First-principles data

At the DFT (r2SCAN) level, a free-standing 0.44 nm diameter [100] nanowire of Mo [Im-3m] (3 atoms per repeat) shows a fractional coordination loss 1 − ⟨Z⟩/Z_bulk of the ideal cut (neighbors within 3.28 Å) of 62 % and an undercoordinated atom fraction (as cut, before relaxation) of 100 %. At the DFT (r2SCAN) level, a free-standing 0.55 nm diameter [100] nanowire of Mo3Si [Pm-3n] (8 atoms per repeat, as Mo6Si2) shows a fractional coordination loss 1 − ⟨Z⟩/Z_bulk of the ideal cut (neighbors within 3.28 Å) of 48 % and an undercoordinated atom fraction (as cut, before relaxation) of 100 %. According to DFT (r2SCAN), an isolated [2-1-10] nanowire with a diameter of 0.48 nm, made of MoP (molybdenum phosphide) [No. 187] (4 atoms per repeat, as Mo2P2) has a fractional coordination loss 1 − ⟨Z⟩/Z_bulk of the ideal cut (neighbors within 2.94 Å) of 50 % and an undercoordinated atom fraction (as cut, before relaxation) of 100 %. At the DFT (r2SCAN) level, an isolated [100] nanowire with a diameter of 0.62 nm, made of TaAs (tantalum arsenide) [No. 109] (6 atoms per repeat, as Ta3As3) shows a fractional coordination loss 1 − ⟨Z⟩/Z_bulk of the ideal cut (neighbors within 3.13 Å) of 33 % and an undercoordinated atom fraction (as cut, before relaxation) of 100 %. At the DFT (r2SCAN) level, an isolated [111] nanowire with a diameter of 0.85 nm, made of NiAl (nickel monoaluminide) [No. 221] (24 atoms per repeat, as Al12Ni12) shows a fractional coordination loss 1 − ⟨Z⟩/Z_bulk of the ideal cut (neighbors within 2.97 Å) of 29 % and an undercoordinated atom fraction (as cut, before relaxation) of 75 %. At the DFT (r2SCAN) level, an isolated [2-1-10] nanowire with a diameter of 1.21 nm, made of WC (tungsten carbide) [No. 187] (32 atoms per repeat, as W16C16) shows a fractional coordination loss 1 − ⟨Z⟩/Z_bulk of the ideal cut (neighbors within 2.64 Å) of 18 % and an undercoordinated atom fraction (as cut, before relaxation) of 53 %. According to DFT (r2SCAN), an isolated [100] nanowire with a diameter of 0.43 nm, made of CoSi (cobalt monosilicide) [No. 198] (6 atoms per repeat, as Co3Si3) has a fractional coordination loss 1 − ⟨Z⟩/Z_bulk of the ideal cut (neighbors within 2.75 Å) of 56 % and an undercoordinated atom fraction (as cut, before relaxation) of 100 %. At the DFT (r2SCAN) level, an isolated [2-1-10] nanowire with a diameter of 0.44 nm, made of Ru (ruthenium) [No. 194] (3 atoms per repeat) shows a fractional coordination loss 1 − ⟨Z⟩/Z_bulk of the ideal cut (neighbors within 3.17 Å) of 56 % and an undercoordinated atom fraction (as cut, before relaxation) of 100 %. At the DFT (r2SCAN) level, a free-standing 0.96 nm diameter [110] nanowire of Rh [Fm-3m] (14 atoms per repeat) shows a fractional coordination loss 1 − ⟨Z⟩/Z_bulk of the ideal cut (neighbors within 3.23 Å) of 25 % and an undercoordinated atom fraction (as cut, before relaxation) of 71 %. According to DFT-PBEsol, an isolated [110] nanowire with a diameter of 0.46 nm, made of Co (cobalt) [No. 225] (4 atoms per repeat) has a fractional coordination loss 1 − ⟨Z⟩/Z_bulk of the ideal cut (neighbors within 2.94 Å) of 46 % and an undercoordinated atom fraction (as cut, before relaxation) of 100 %. At the DFT (r2SCAN) level, an isolated [111] nanowire with a diameter of 0.98 nm, made of Ag (silver) [No. 225] (31 atoms per repeat) shows a fractional coordination loss 1 − ⟨Z⟩/Z_bulk of the ideal cut (neighbors within 3.48 Å) of 29 % and an undercoordinated atom fraction (as cut, before relaxation) of 77 %. According to DFT (r2SCAN), an isolated [10-10] nanowire with a diameter of 0.57 nm, made of TaN (tantalum nitride) [No. 187] (12 atoms per repeat, as Ta6N6) has a fractional coordination loss 1 − ⟨Z⟩/Z_bulk of the ideal cut (neighbors within 2.67 Å) of 39 % and an undercoordinated atom fraction (as cut, before relaxation) of 92 %. At the DFT (r2SCAN) level, a free-standing 0.41 nm diameter [110] nanowire of TaP [I41md] (4 atoms per repeat, as Ta2P2) shows a fractional coordination loss 1 − ⟨Z⟩/Z_bulk of the ideal cut (neighbors within 3.03 Å) of 50 % and an undercoordinated atom fraction (as cut, before relaxation) of 100 %.